r²SCAN+rVV10 run on CaAg2Te2 [P-3m1] finished: magnetic moment = 0.00 μB/atom
r²SCAN+rVV10 run on CdGeSe3 [C222] finished: magnetic moment = 0.00 μB/atom
r2SCAN run on RbRaYWO6 [F-43m] finished: magnetic moment = 0.00 μB/atom
r²SCAN+rVV10 run on NOF3 [P21/c] finished: magnetic moment = 0.00 μB/atom